Q: What does ωB97X-D3(BJ) give for gaseous ReMe3 (name: trimethylrhenium)?
A: The distance from the rhenium centre to a ligand carbon atom is 2.038 angstrom, the smallest C–Re–C bond angle is 113 ° and the ∠(C–Re–C)_max is 120 °.